Simulation summary

Compound  Case  Functional  Remark  Energy relative to the bulk monoclinic (P21/c) phase and free H2O at 0 K [meV per cation]  Energy of the crystal that it was cut from relative to the bulk monoclinic (P21/c) phase [meV per cation]
unsupported 8-cation-layer (110) slab cleaved from ferroelectric o-HfO2 (Pca21)  polar c axis, coverage of 4 H2O per 36 Å² on each face  r²SCAN+rVV10  not checked against measurements  -149.4  44.8
unsupported 2-cation-layer (100) slab cleaved from ferroelectric o-Hf0.5Zr0.5O2 (Pca21)  polar along c, Hf and Zr ordered in alternate layers, after adsorption of 2 H2O on each face of the 26 Å² cell  LDA on r²SCAN+rVV10 geometries  not checked against measurements  -341.6  43.3